Simulation summary

Y2ScAgC (P4/mmm, tetragonal) | r2SCAN | field gradient Vzz (Ag): 8.14 ×10²¹ V/m² | field gradient's asymmetry (Ag): 0.00 | field gradient Vzz (C): -0.85 ×10²¹ V/m² | field gradient's asymmetry (C): 0.00
Sr6YSc(BO3)6 (R-3) | r2SCAN | field gradient Vzz (Sc): 1.71 ×10²¹ V/m² | field gradient's asymmetry (Sc): 0.00 | quadrupole coupling size (Sc): 9.11 MHz | highest NQR line (Sc): 1.95 MHz | field gradient Vzz (B): 2.68 ×10²¹ V/m² | field gradient's asymmetry (B): 0.19
NpOSe (P4/nmm) | r2SCAN | field gradient Vzz (O): 0.51 ×10²¹ V/m² | field gradient's asymmetry (O): 0.45 | quadrupole coupling size (O): 0.317 MHz | highest NQR line (O): 0.092 MHz | field gradient Vzz (Se): -5.95 ×10²¹ V/m² | field gradient's asymmetry (Se): 0.01
Ba2ScNbS6 (R-3m, rhombohedral) | r2SCAN | field gradient Vzz (Sc): -0.93 ×10²¹ V/m² | field gradient's asymmetry (Sc): 0.00 | quadrupole coupling size (Sc): 4.95 MHz | highest NQR line (Sc): 1.06 MHz
MnCo5Ge3 (P63/mcm, hexagonal) | r2SCAN | field gradient Vzz (Mn): -1.60 ×10²¹ V/m² | field gradient's asymmetry (Mn): 0.00 | quadrupole coupling size (Mn): 12.8 MHz | highest NQR line (Mn): 3.83 MHz | field gradient Vzz (Ge): 8.05 ×10²¹ V/m² | field gradient's asymmetry (Ge): 0.25
HfP2Se6 (Fdd2, orthorhombic) | r²SCAN+rVV10 | field gradient Vzz (Hf): -7.46 ×10²¹ V/m² | field gradient's asymmetry (Hf): 0.31 | quadrupole coupling size (Hf): 608 MHz | highest NQR line (Hf): 129 MHz | field gradient Vzz (P): 0.53 ×10²¹ V/m² | field gradient's asymmetry (P): 0.09
C14H16FN5O3 (P-1, triclinic) | r²SCAN+rVV10 | field gradient Vzz (F): 27.9 ×10²¹ V/m² | field gradient's asymmetry (F): 0.13
BaPdAgSn2 (I-4m2, tetragonal) | r2SCAN | field gradient Vzz (Ba): -0.94 ×10²¹ V/m² | field gradient's asymmetry (Ba): 0.00 | quadrupole coupling size (Ba): 5.35 MHz | highest NQR line (Ba): 2.67 MHz | field gradient Vzz (Pd): 2.16 ×10²¹ V/m² | field gradient's asymmetry (Pd): 0.00
Mo2CrB2 (Immm) | r2SCAN | field gradient Vzz (Mo): -2.77 ×10²¹ V/m² | field gradient's asymmetry (Mo): 0.11 | quadrupole coupling size (Mo): 1.47 MHz | highest NQR line (Mo): 0.441 MHz | field gradient Vzz (Cr): 2.74 ×10²¹ V/m² | field gradient's asymmetry (Cr): 0.58
TlUSe2Cl (P21/m, monoclinic) | r²SCAN+rVV10 | field gradient Vzz (Tl): -3.77 ×10²¹ V/m² | field gradient's asymmetry (Tl): 0.65 | field gradient Vzz (Cl): 3.50 ×10²¹ V/m² | field gradient's asymmetry (Cl): 0.14 | quadrupole coupling size (Cl): 6.91 MHz | highest NQR line (Cl): 3.47 MHz
CaYNi2Ge4 (Amm2, orthorhombic) | r2SCAN | field gradient Vzz (Ca): 1.26 ×10²¹ V/m² | field gradient's asymmetry (Ca): 0.48 | quadrupole coupling size (Ca): 1.24 MHz | highest NQR line (Ca): 0.260 MHz | field gradient Vzz (Y): 3.59 ×10²¹ V/m² | field gradient's asymmetry (Y): 0.58
TlAuZrSe3 (P21/m) | r²SCAN+rVV10 | field gradient Vzz (Tl): 4.60 ×10²¹ V/m² | field gradient's asymmetry (Tl): 0.88 | field gradient Vzz (Zr): -4.50 ×10²¹ V/m² | field gradient's asymmetry (Zr): 0.46 | quadrupole coupling size (Zr): 19.1 MHz | highest NQR line (Zr): 5.53 MHz
VF3·3H2O (R3m, rhombohedral) | r²SCAN+U+rVV10 | field gradient Vzz (V): 8.63 ×10²¹ V/m² | field gradient's asymmetry (V): 0.00 | quadrupole coupling size (V): 10.8 MHz | highest NQR line (V): 2.32 MHz | field gradient Vzz (O): -13.6 ×10²¹ V/m² | field gradient's asymmetry (O): 0.61
LiEu3SiO4Cl3 (Pmna, orthorhombic) | r2SCAN | field gradient Vzz (Si): 0.49 ×10²¹ V/m² | field gradient's asymmetry (Si): 0.63
Y4CoAl (F-43m, cubic) | r2SCAN | field gradient Vzz (Co): 4.62 ×10²¹ V/m² | field gradient's asymmetry (Co): 0.00 | quadrupole coupling size (Co): 46.9 MHz | highest NQR line (Co): 10.1 MHz | field gradient Vzz (Al): 1.07 ×10²¹ V/m² | field gradient's asymmetry (Al): 0.00
La2Rh3Ga (R-3m, rhombohedral) | r2SCAN | field gradient Vzz (Ga): -7.48 ×10²¹ V/m² | field gradient's asymmetry (Ga): 0.00 | quadrupole coupling size (Ga): 30.9 MHz | highest NQR line (Ga): 15.5 MHz